Simulation summary

compound  symmetry  theory  ΔH_mix relative to MoN2 (P-6m2) and WN2 (P-6m2) [meV per atom]
molybdenum tungsten nitride Mo3WN8  P-6m2  RPA@r2SCAN  -1.838